- OH-covered β-Ga2O3(010) (terminal hydroxyl density 5.8 nm⁻², bridging hydroxyl density 5.8 nm⁻²), Ga atom (in GaHO; bonded to O, and to 4 O of the surface) of the adsorbed product of the step (O)2GaEt* + H2O → (O)2Ga(OH)* + C2H6 (earlier: GaEt3 binds at O-H and loses Et as C2H6, then the grafted group loses Et as C2H6 to another O-H), adsorbate coverage of 0.73 per nm²: r²SCAN on r²SCAN+rVV10 geometries (remark: the product may have lower forms) Bader charge of Ga (ground state) 1.94 e, Bader charge of Ga (with the core hole, counting its charge) 2.35 e, adsorbate's gain of Bader electrons with the core hole (which overstates the charge transfer) 0.44